First-principles data

formula  symmetry  system  functional  work function Φ [eV]
PdMg3  Pm-3m  (111) surface, 12.0 Å slab  PBE  4.01
C54 TiGe2  -  (001) surface, 8.7 Å slab  PBE  4.24
ThPd  Pnma  (001) surface, 8.7 Å slab  r2SCAN  3.03
Li5Mg  P-62m  (10-10) surface, 9.1 Å slab  PBE  3.00